{"compound": "CdHgTl2Cl2", "space_group": "P-4m2", "method": "HSE12", "ΔE_mix vs. P4/nmm HgTlCl and P4/nmm CdTlCl [meV atom⁻¹]": -4.038}